DFT results

Calculations on an O atom (bonded to 1 In, 1 Ga and 1 Zn; 2.73 Å from the defect) at an O vacancy holding two H (charge +2; as one H on metal and a hydroxyl; the missing O was bonded to 3 In and 1 Zn; nearest metals In at 1.8 Å, Zn at 2.0 Å, In at 2.4 Å, In at 2.6 Å and Ga at 3.5 Å) in a-InGaZnO<sub>4</sub> with DFT (r2SCAN) (remark: not checked against measurements; a learned potential made the glass; includes a lasting rearrangement of the glass; without the cell's charged background, about 0.2 eV higher per unit of positive charge; with the core hole its sign may differ) yield an initial-state O 1s core-level binding energy shift relative to the O average in the defect-free film of 0.07 eV and an initial-state O 1s core-level binding energy shift relative to the same atom in the defect-free structure of 0.14 eV.